{"formula": "S replacing Si at the coincidence heterointerface of the tetragonal polymorph of WSi2, (110) face, and the Ta-terminated (0001) face of WC-prototype TaN", "case": "Si-site substitutional solute 1.1 Å off the interface plane, 1 solute per 0.71 nm², 4:9 surface-cell ratio, 0.2° in-plane rotation, TaN under 3.1% and 2.3% strain", "xc": "r2SCAN", "remark": "not checked against measurements; an idealized interface, with no sites tried inside the TaN", "segregation energy from a substitutional site in bulk WSi2 (negative if bound) [eV]": -0.73}
{"formula": "monoclinic (P21/c) HfO2 with Zr on 50% of the cation sites", "case": "stress-free, one quasi-random Hf16Zr16O64 cell", "xc": "r²SCAN+rVV10", "shortest edge of the pseudocubic cell [Å]": 5.109, "middle edge of the pseudocubic cell [Å]": 5.208, "longest edge of the pseudocubic cell [Å]": 5.275}
{"formula": "zinc-blende GaP", "case": "Ge-on-Ga substitution (Ge_Ga), q = +1, n_def = 1 × 10²⁰ cm⁻³, no scattering by free carriers", "xc": "PBEsol (partly with r²SCAN force constants) + T-matrix and Boltzmann transport", "remark": "the same calculation in r2SCAN missed its lab check on dopants that give free carriers; the defect's scattering is probably a little low", "lattice thermal conductivity at 300 K (free paths limited by boundaries to 20 nm) [W/(m K)]": 7.74, "lattice thermal conductivity at 300 K (free paths limited by boundaries to 100 nm) [W/(m K)]": 20.3, "lattice thermal conductivity at 300 K (free paths limited by boundaries to 1000 nm) [W/(m K)]": 51.0}
{"formula": "amorphous In-Ga-Zn oxide (In:Ga:Zn = 4:1:1)", "case": "In atom (neighbours O at 2.06, 2.06, 2.16 and 2.20 Å; H at 2.05 Å; nearest metal Ga at 3.23 Å; 2.05 Å from the defect) at an O vacancy holding two H (charge 0; as two H on metals; the missing O was bonded to 4 In; nearest metals In at 2.2 Å, In at 2.2 Å, In at 2.2 Å, In at 2.3 Å and In at 3.7 Å)", "xc": "HSE06 ΔSCF on r²SCAN geometries", "remark": "not checked against measurements; a learned potential made the glass; includes a lasting rearrangement of the glass", "core-level In 3d binding-energy shift (relative to its element's mean in the defect-free film) [eV]": 0.08}
{"formula": "the reaction SiH2N(CH3)2* → N(CH3)2* + SiH2* on Mo(110)", "xc": "rev-vdW-DF2", "N-Si distance in the transition state (breaking bond) [Å]": 2.59, "magnitude of the transition state's imaginary frequency (rigid slab) [cm-1]": 107, "net Bader charge on the adsorbate in the transition state [e]": -0.69, "zero-point correction to the forward barrier [eV]": -0.07}
{"formula": "amorphous SiO2 surface with an OH density of 4.1 nm⁻²", "case": "reaction O-H* + SiH2(NEt2)2 → O-SiH(NEt2)2* + H2 (SiH2(NEt2)2 = bis(diethylamino)silane), 10 Pa gas pressure, 1.45 nm² cell", "xc": "transition-state theory on rev-vdW-DF2//r²SCAN+rVV10", "remark": "this method missed its lab check on sticking probabilities; one patch of a glass that a learned potential made; the adsorbed and transition states count from slightly different forms of the surface; the slab has a lower form; with estimated vibrations", "log10 of the rate constant of the reaction from the adsorbed state in s⁻¹ (250 °C)": -1.6}
{"formula": "the gas-phase reaction BiH2(SiMe3) → BiH2 + SiMe3", "xc": "PBE0-D3(BJ)", "Bi-Si distance to the leaving ligand in the reactant [Å]": 2.669, "total Wiberg-Mayer bond order to the leaving ligand": 0.93, "relaxed force constant of the bond that breaks [N/m]": 119, "Bader charge on the leaving ligand in the reactant [e]": 0.12, "electronic dissociation energy to unrelaxed fragments [kJ/mol]": 240}
{"formula": "H loss from SiHOC(CH3)(CHC(CH3)(O))* to form SiOC(CH3)(CHC(CH3)(O))* + H* on PtSi(011) (Si-terminated, axis convention b < a < c)", "xc": "r²SCAN+rVV10//rev-vdW-DF2", "remark": "not checked against measurements", "reaction energy (each species adsorbed separately) [eV]": -0.07}
{"formula": "unmodified copper (111)", "case": "ordered monolayer of the thiol C12H10S (R-SH → RS* + ½ H2, R = biphenyl-4-yl), 5.21 molecules per square nanometre, with 2 in the computational cell", "xc": "rev-vdW-DF2", "remark": "not checked against measurements", "work function of the uncoated surface [eV]": 5.08}
{"formula": "amorphous InGaZnO4 (a-InGaZnO4)", "case": "O atom (bonded to 1 Ga and 2 Zn; 3.81 Å from the defect) at interstitial H (charge +1; as a hydroxyl; nearest metals In at 2.4 Å, Zn at 2.5 Å, Zn at 2.6 Å, In at 2.6 Å and Ga at 2.7 Å)", "xc": "r2SCAN", "remark": "not checked against measurements; a learned potential made the glass; without the cell's charged background, about 0.2 eV higher per unit of positive charge; with the core hole its sign may differ", "initial-state O 1s binding-energy shift (relative to its element's mean in the defect-free film) [eV]": 0.20, "initial-state O 1s binding-energy shift (relative to the same atom without the defect) [eV]": 0.19}
{"formula": "bare W(110) slab", "case": "HfI4 adsorbed on a full inhibitor layer of acetic acid (bound by AcOH → C2H3O2* + ½ H2; 7.4 per nm²), 1.48 nm² periodic slab model", "xc": "r²SCAN+rVV10", "remark": "not checked against measurements", "molecular adsorption energy (negative if bound) [eV]": -0.51}
{"formula": "amorphous Al2O3 surface with an OH density of 7.2 nm⁻²", "case": "reaction MoCl5 → MoCl4* + Cl* at a full inhibitor layer of pivalic acid (bound by tBuCOOH + OH* → C5H9O2* + H2O; 3.6 per nm²), less one molecule per cell,, 10 Pa gas pressure, 1.11 nm² cell", "xc": "transition-state theory on r²SCAN+rVV10", "remark": "not checked against measurements; from a constrained structure, not a true saddle; one patch of a glass that a learned potential made; the constraint may raise the top; the slab has a lower form; with estimated vibrations", "Arrhenius activation energy of the reaction from the adsorbed state (400 °C) [eV]": 0.62, "log10 of the prefactor of the reaction from the adsorbed state in s⁻¹ (400 °C)": 10.3, "log10 of the rate constant of the reaction from the adsorbed state in s⁻¹ (400 °C)": 5.7, "log10 of the reaction probability per collision (400 °C)": -6.1}
{"formula": "missing In atom with 3 H atoms added, near the boundary of amorphous Al2O3 on amorphous In3GaZn2O8", "case": "distance from interface 1 into the amorphous In3GaZn2O8: 2.3 Å", "xc": "HISS", "remark": "one site in one model; the defect moves or rebonds away from this site; not checked against measurements", "binding energy (positive if bound) relative to 3 free H atoms (charge +1 before and after) [eV]": 12.91, "binding energy (positive if bound) relative to 3 free H atoms (Fermi level at mid-gap of amorphous In3GaZn2O8) [eV]": 13.64}
{"formula": "monolayer MoS2, with one top S in 16 missing", "case": "etch step SF6(g) → F (on 3 Mo) + SF5 (near the surface, with no covalent bond to it), where the SF5 is held as an anion (SF6 breaking its S-F bond), lateral cell size: 1.40 nm²", "xc": "r²SCAN+rVV10", "remark": "not checked against measurements", "adsorption energy before reaction (negative if bound) [eV]": -0.31, "reaction energy (from the separated reactants to the product) [eV]": -1.06}
{"formula": "superlattice built from repeated rutile TiO2/SiO2 (001) bilayers", "case": "1 and 3 cation planes in turn, stress-free, space group Cmmm, the ideal rutile cell's axes a ≤ b", "xc": "PBEsol on r²SCAN+rVV10 geometries", "remark": "not checked against measurements", "mean Born effective charge of O along a [e]": -2.18, "mean Born effective charge of O along b [e]": -2.18, "mean Born effective charge of O along c [e]": -2.43}
{"formula": "amorphous In-Zn oxide (In:Zn = 5:1)", "case": "In atom (bonded to 6 O; 3.54 Å from the defect) at an O vacancy holding two H (charge 0; as two H on metals; the missing O was bonded to 4 In and 1 Zn; nearest metals Zn at 1.7 Å, In at 2.4 Å, In at 2.6 Å, In at 2.7 Å and In at 2.7 Å)", "xc": "HSE06 on r²SCAN geometries", "remark": "such values missed their lab check, which had only other elements; a learned potential made the glass", "quadrupole coupling C_Q of ¹¹⁵In [MHz]": -226}